- Li₆Pb₂O₇ (lithium lead oxide) [No. 2]: HSE06 computed lowest direct bandgap 2.84 eV, computed SOC-corrected band gap 2.82 eV
- Ga₂Te₃ (gallium telluride) [No. 86]: HSE06 computed lowest direct bandgap 1.38 eV
- ordered NaTa₀.₅Nb₀.₅SeS [No. 187]: HSE06 computed lowest direct bandgap 0.73 eV, computed SOC-corrected band gap 0.52 eV, density ρ 5.98 g/cm³, formation energy ΔE_cp relative to the most competing phases 35 meV/atom
- K₃BiCl₆ (potassium bismuth chloride) [No. 14], no spin: HSEsol computed lowest direct bandgap 4.90 eV, density ρ 2.96 g/cm³
- AlSe (aluminum selenide) [No. 160]: r2SCAN+rVV10 computed lowest direct bandgap 2.63 eV
- Sn2GeO6 [P21/c]: HSE06 computed lowest direct bandgap 2.93 eV, computed SOC-corrected band gap 2.94 eV
- BeSiN₂ [No. 19]: HSE06 computed lowest direct bandgap 7.21 eV, density ρ 3.14 g/cm³, formation energy ΔE_cp relative to the most competing phases 39 meV/atom; vs lab value: BeSiN2 (wurtzite, P63mc): density 3.24 g/cm³ (calculated from lattice parameters, X-ray)
- Ba2ZnO3 [C2/c]: HSE06 computed lowest direct bandgap 4.42 eV
- Ca3GaAs3 [Pnma]: r2SCAN computed lowest direct bandgap 0.74 eV
- RbTi₂O₄ (rubidium titanium oxide) [No. 2]: r2SCAN computed lowest direct bandgap 0.39 eV
- Ba₃AlO₃NHF [No. 19]: HSE06 computed lowest direct bandgap 4.94 eV
- Al2SnSe4 [Cccm]: HSE06 computed lowest direct bandgap 2.35 eV
- CsSc₂Zr₂N₅ (cesium scandium zirconium nitride) [No. 194]: r2SCAN computed lowest direct bandgap 1.95 eV
- Nb₂IF₄ [No. 229]: HSE06 computed lowest direct bandgap 1.60 eV
- BaAl₂O₄ (barium aluminum oxide) [No. 166]: r2SCANh computed lowest direct bandgap 5.30 eV, density ρ 3.97 g/cm³, formation energy ΔE_cp relative to the most competing phases 88 meV/atom; vs lab value: BaAl2O4 (P63): band gap 5.8 eV (approximate), density 3.99 g/cm³
- Cu₂HgSnTe₂S₂ [No. 5]: HSE06 computed lowest direct bandgap 0.56 eV, computed SOC-corrected band gap 0.47 eV